DFT results

With r²SCAN+rVV10, we obtain for the (110) surface plane of AgCdGaTe₃ (I4̄2d) a valence band maximum below the vacuum level of 5.4 eV.
With DFT (r2SCAN), we obtain for Li₃Ho₅S₈ (I4/mmm) a cell volume per atom of 20 A^3/atom.
Calculations on ZrTiN (Pmmn) with DFT (r2SCAN) yield a cell volume per atom of 14 A^3/atom.
With DFT (r2SCAN), we obtain for Pd₃B (Pnma) a compression modulus of 192 GPa.
Calculations on Ni2Ge (P63/mmc) with DFT (r2SCAN) yield a calculated energy band gap of 0.0 eV.
With DFT (r2SCAN), we obtain for HfZr2C3 (P-3m1) a density of 8.53 g/cm^3, an energy relative to the most stable decomposition products of 3 meV per atom, an E_coh of 7.79 eV/atom and a DOS at the Fermi level of 0.13 per eV per atom.
Calculations on AgCuHgSiS₄ (I4̄) with DFT (r2SCAN) yield a compression modulus of 72 GPa.
With DFT (r2SCAN), we obtain for CrIr₃ (Pm3̄m) a cell volume per atom of 14 A^3/atom.
With DFT (r2SCAN), we obtain for MgGa₂SiN₄ (Pmn2₁) a magnetization M of 0.0 Bohr magnetons per atom.
Calculations on CsLiMgS2 (I-4m2) with hybrid DFT (HSE06) yield a calculated direct gap Eg^dir of 4.52 eV and a calculated band-gap energy (incl. SOC) of 4.33 eV.
Calculations on HgSnBi₂ (P4/mmm) with r²SCAN+rVV10 yield a density of 9.90 g/cm^3, an energy relative to the most stable decomposition products of 89 meV per atom, an E_coh of 2.24 eV/atom and a DOS at the Fermi level of 0.50 per eV per atom.
With DFT (r2SCAN), we obtain for Rh₂Cd₅ (Pbam) a density of 9.65 g/cm^3, an energy relative to the most stable decomposition products of -22 meV per atom, an E_coh of 2.52 eV/atom and a DOS at the Fermi level of 0.40 per eV per atom.